First-principles data

PBEsol predicts that trigonal GaAl3As3Sb (11-20) (#156) (6.1 Å slab) has an E_vac − E_VBM of 5.2 eV. r2SCAN+D3(BJ)-ATM predicts that the (11-20) surface of RbTlS (P3m1) (4.3 Å film) has an E_vac − E_VBM of 3.8 eV. HSE06 gives a two-dimensional crystal of MoSSe an E_vac − E_VBM of 6.0 eV. HISS predicts that monoclinic KAuCdS2 (010) (#13) (16.0 Å slab) has an E_vac − E_VBM of 5.8 eV. PBEsol predicts that trigonal Pb2CdSe3 (10-10) (#164) (3.6 Å slab) has an E_vac − E_VBM of 4.5 eV. r²SCAN predicts that orthorhombic MgNb2S4 (001) (#58) (6.7 Å slab) has an E_vac − E_VBM of 4.2 eV. r²SCAN predicts that the (110) surface of PbS2 (Pa-3) (9.7 Å film) has an E_vac − E_VBM of 4.7 eV. r²SCAN gives rhombohedral MgPb3S2Se2 (10-10) (#166) (4.7 Å slab) an E_vac − E_VBM of 5.0 eV. PBEsol predicts that monoclinic Nb2O2F3 (001) (#15) (10.7 Å slab) has an E_vac − E_VBM of 4.2 eV. PBEsol predicts that the (10-11) surface of ZnBi2O6 (P-31m) (9.7 Å film) has an E_vac − E_VBM of 7.3 eV. LDA predicts that the (10-10) surface of CaAgBi (P63mc) (4.2 Å film) has an E_vac − E_VBM of 4.4 eV. PBEsol gives monoclinic IrSb2 (010) (#14) (6.6 Å slab) an E_vac − E_VBM of 4.6 eV. vdW-DF3-opt2 gives the (100) surface of Sc4GeO8 (C2/m) (5.0 Å film) an E_vac − E_VBM of 6.4 eV. r²SCAN predicts that the (100) surface of Cs5F4Cl (C2/m) (12.5 Å film) has an E_vac − E_VBM of 4.9 eV. HISS gives a sheet of In2SiS2Se (P-1) (2 layers) an E_vac − E_VBM of 5.1 eV. optB86b-vdW predicts that a two-dimensional crystal of rhombohedral AcFBrI (#160) (3L) (remark: doubtful) has an E_vac − E_VBM of 6.6 eV.